Simulation summary

R-3m Sr2NI(0001) on I4/mmm Ca4As2O(101) by r²SCAN+rVV10 -> work of separation 0.38 J/m², shortest distance across 3.26 Å, interface dipole 0.41 eV
I-42d AgAlSe2(110) grown on I-42d MgSiAs2(110) by r²SCAN+rVV10 -> work of separation 1.37 J/m², shortest distance across 2.35 Å, interface dipole 0.19 eV
R-3m RbSmO2(10-14) grown on Pnma CaSnO3(100) by r²SCAN+rVV10 -> work of separation 1.10 J/m², shortest distance across 2.00 Å, interface dipole -2.40 eV
P-3m1 PtSe2(0001) grown on P-4m2 InGaSb2(100) [zincblende (110)] by r²SCAN+rVV10 (remark: this method failed a lab check: work of separation) -> work of separation 0.25 J/m²
P-3m1 TiTe2(0001) on Ccce AuSn4(001) by r²SCAN+rVV10 -> work of separation 0.53 J/m², shortest distance across 2.97 Å, contact potential 0.76 eV
Cmc21 SrBi2Ta2O9(100) grown on I41/a BaWO4(001) by r²SCAN+rVV10 -> work of separation 1.14 J/m², shortest distance across 2.48 Å, interface dipole 1.38 eV
TiSi2(111) (C49 type) covered by Cd(0001) by r²SCAN+rVV10 -> work of separation 1.16 J/m², work of adhesion (at most twice the metal's surface energy) 0.92 J/m², contact angle 0 degrees, spacing 2.19 Å
C2221 Y3TaO7(010) grown on Fm-3m MnS(100) by r²SCAN+rVV10 -> work of separation 0.84 J/m², shortest distance across 1.90 Å, interface dipole 0.14 eV